According to r2SCAN, CrRhTa2 (Fm-3m, cubic) has an εd of occupied Rh states of -4.18 eV.
According to PBE, BRhW (Pnma, orthorhombic) has an εd of occupied Rh states of -3.61 eV.
According to r2SCAN, TiRhAs (Pnma) has an εd of occupied Rh states of -3.14 eV.